Calculated properties

DFT-r2SCAN run on O6 Pt2 Ti1 (P4_2/mnm) finished: direction-averaged CLTE at room temperature (full QHA with r2SCAN) = 3.4 ×10⁻⁶ K⁻¹, fraction of the positive contribution to thermal expansion canceled by modes with negative Grüneisen parameters at room temperature (r2SCAN) = 9 %, r2SCAN-calculated κ_ph/CLTE at room temperature = 8.32 MW/m
DFT-r2SCAN run on C40 Si39 Ti1(010) (Cm) finished: surface energy σ = 2.96 J m⁻²